Ge3 Si2 Sn1 (11-20) surface [P3m1, #156], slab thickness 8.0 Å, H-passivated by HSE06 -> VBM depth below vacuum 4.88 eV
KTlI2 [P4/mmm], (110) surface, 6.1 Å film by PBE -> VBM depth below vacuum 5.33 eV
tetragonal germanium disulphide (110) surface [I-42d, #122], 5.9-Å-thick slab by HSE06@PBE -> VBM depth below vacuum 7.35 eV
magnesium silicon nitride (11-20) surface [P3m1, #156], 4.7-Å-thick slab by PBE -> VBM depth below vacuum 5.11 eV
Al1 N3 Sc2 (001) surface [Cmcm, #63], 6.5-Å-thick slab by LAK -> VBM depth below vacuum 3.77 eV
Mg5 S4 Te1 (11-20) surface [R-3m, #166], 3.8-Å-thick slab by PBEsol -> VBM depth below vacuum 5.18 eV
La2 N4 O3 Si3 (100) surface [P-42_1m, #113], 7.8-Å-thick slab by r2SCAN -> VBM depth below vacuum 3.96 eV
ScAlN2 [P4/mmm], (110) surface, 6.4 Å film by PBEsol -> VBM depth below vacuum 3.65 eV
zirconium titanate (100) surface [Pmma, #51], 5.8-Å-thick slab by PBEsol -> VBM depth below vacuum 6.45 eV
Bi1 In1 Se3 [R3m, #160], ultrathin sheet, 3L by PBEsol+D3(BJ) (remark: doubtful) -> VBM depth below vacuum 6.01 eV
Cd1 Hg1 Se1 Te1 (11-20) surface [R3m, #160], 4.6-Å-thick slab by PBE -> VBM depth below vacuum 5.39 eV
Al5InP6 [Cm], (010) surface, 17.6 Å film by HSE06 -> VBM depth below vacuum 6.11 eV